First-principles data

Calculations on tricarbonyl(trimethylenemethane)ruthenium adsorbed on a full inhibitor layer of acetylacetone (enol) (bound by Hacac + OH* → C5H7O2* + H2O; 3.0 per nm²) on hydroxylated m-ZrO₂(1̄11), bridging OH coverage 4.5 nm⁻² (1.33 nm² supercell, gas pressure 10 Pa) with transition-state theory on optB88-vdW//r2SCAN+rVV10 (remark: not checked against measurements; with estimated vibrations) yield a common logarithm of the fraction of sites occupied by the intact molecule at equilibrium at 250 °C, disregarding reactions of -8.5. Calculations on tris(tert-butoxy)(hydroxy)silane adsorbed on bare Mo(110) (1.12 nm² cell, gas at 10 Pa) with transition-state theory on r2SCAN+rVV10 (remark: crowded by its periodic images; the adsorbed molecule has a nearly broken bond) yield a common logarithm of the fraction of sites occupied by the intact molecule at equilibrium at 250 °C, disregarding reactions of 0.0. Calculations on Mo(C6H6)2 adsorbed on a full inhibitor layer of acetylacetone (enol) (bound by Hacac → C5H7O2* + ½ H2; 3.4 per nm²), less one molecule per cell, on bare TiN(100) (1.78 nm² cell, gas at 10 Pa) with transition-state theory on r2SCAN+rVV10 (remark: not checked against measurements; a structure isn't fully relaxed; its electronic state is in doubt; with estimated vibrations) yield a common logarithm of the fraction of sites occupied by the intact molecule at equilibrium at 250 °C, disregarding reactions of -8.3. With transition-state theory on r2SCAN+rVV10, we obtain for dichlorobis(cyclopentadienyl)hafnium adsorbed on a full inhibitor layer of bis(dimethylamino)dimethylsilane (bound by SiMe2(NMe2)2 + H* → SiC4H12N* + C2H7N; 2.1 per nm²) on amorphous SiO₂ with 4.1 OH per 100 Å² of surface (1.45 nm² supercell, gas pressure 10 Pa) (remark: not checked against measurements; one patch of a glass that a learned potential made; the slab has a lower form; with estimated vibrations) a common logarithm of the fraction of sites occupied by the intact molecule at equilibrium at 250 °C, disregarding reactions of -6.4. With transition-state theory on r2SCAN+rVV10, we obtain for MoO2Cl2 adsorbed on a full inhibitor layer of hexafluoroacetylacetone (enol) (bound by Hhfac + NH2* → C5HO2F6* + NH3; 1.7 per nm²) on amorphous Si₃N₄, surface groups: 4.3 NH₂/nm² + 4.3 NH/nm² (1.16 nm² supercell, gas pressure 10 Pa) (remark: not checked against measurements; one patch of a glass that a learned potential made; the slab has a lower form; with estimated vibrations) a common logarithm of the fraction of sites occupied by the intact molecule at equilibrium at 400 °C, disregarding reactions of -9.8. Calculations on WCl5 adsorbed on a full inhibitor layer of acetylacetone (enol) (bound by Hacac → C5H7O2* + ½ H2; 2.7 per nm²) on pristine W(110) (1.48 nm² supercell, gas pressure 10 Pa) with transition-state theory on rev-vdW-DF2//r2SCAN+rVV10 (remark: not checked against measurements; the adsorbed precursor is ionized, so this holds only at about one per cell; with estimated vibrations) yield a common logarithm of the fraction of sites occupied by the intact molecule at equilibrium at 400 °C, disregarding reactions of -7.5. Calculations on HfCl4 adsorbed on a full inhibitor layer of acetic acid (bound by AcOH + OH* → C2H3O2* + H2O; 6.7 per nm²) on amorphous HfO₂ with 6.7 OH per 100 Å² of surface (1.19 nm² supercell, gas pressure 10 Pa) with transition-state theory on r2SCAN+rVV10 (remark: not checked against measurements; one patch of a glass that a learned potential made; with estimated vibrations) yield a common logarithm of the fraction of sites occupied by the intact molecule at equilibrium at 250 °C, disregarding reactions of -0.6. With transition-state theory on rev-vdW-DF2//r2SCAN+rVV10, we obtain for HfCl4 adsorbed on a full inhibitor layer of HCOOH (bound by HCOOH → CHO2* + ½ H2; 7.6 per nm²), less one molecule per cell, on pristine Ru(0001) (1.57 nm² supercell, gas pressure 10 Pa) (remark: not checked against measurements; the inhibitors move aside, over an unknown barrier; with estimated vibrations) a common logarithm of the fraction of sites occupied by the intact molecule at equilibrium at 250 °C, disregarding reactions of 0.0. Calculations on MoF6 adsorbed on Al₂O₃ (amorphous, 7.2 surface F per nm²) (1.11 nm² supercell, gas pressure 10 Pa) with transition-state theory on r2SCAN+rVV10 (remark: not checked against measurements; a lower, reacted state exists; includes a rearrangement of the surface; one patch of a glass that a learned potential made; the slab has a lower form) yield a common logarithm of the fraction of sites occupied by the intact molecule at equilibrium at 250 °C, disregarding reactions of 0.0. Calculations on HfCl4 adsorbed on a full inhibitor layer of hexafluoroacetylacetone (enol) (bound by Hhfac → C5HO2F6* + ½ H2; 2.7 per nm²) on pristine Cu(111) (1.48 nm² supercell, gas pressure 10 Pa) with transition-state theory on optB88-vdW//r2SCAN+rVV10 (remark: not checked against measurements; with estimated vibrations) yield a common logarithm of the fraction of sites occupied by the intact molecule at equilibrium at 250 °C, disregarding reactions of -8.5. With transition-state theory on r2SCAN+rVV10, we obtain for H2O adsorbed on a full inhibitor layer of aniline (bound by aniline + OH* → C6H6N* + H2O; 2.7 per nm²) on amorphous TiO₂ with 4.1 OH per 100 Å² of surface (1.46 nm² supercell, gas pressure 10 Pa) (remark: this method missed its lab check on layers' densities and losses; one patch of a glass that a learned potential made) a common logarithm of the fraction of sites occupied by the intact molecule at equilibrium at 250 °C, disregarding reactions of -5.3. With transition-state theory on optB88-vdW//r2SCAN+rVV10, we obtain for HfCl4 adsorbed on a full inhibitor layer of acetic acid (bound by AcOH + OH* → C2H3O2* + H2O; 4.1 per nm²), less one molecule per cell, on amorphous MoO3 with 4.1 OH per nm² (a model of molybdenum's native oxide) (1.46 nm² cell, gas at 10 Pa) (remark: not checked against measurements; a better pose may have been missed; a structure isn't fully relaxed; one patch of a glass that a learned potential made; the reference layer relaxed to a lower form; with estimated vibrations) a common logarithm of the fraction of sites occupied by the intact molecule at equilibrium at 250 °C, disregarding reactions of -3.4.